Task: estimate the r2SCAN meta-GGA result for tetragonal titanium dodecaberyllide (TiBe$_{12}$) (#139).
Answer: mean Bader atomic volume of titanium 10.2 Å^3 and mean Bader atomic volume of beryllium 4.5 Å^3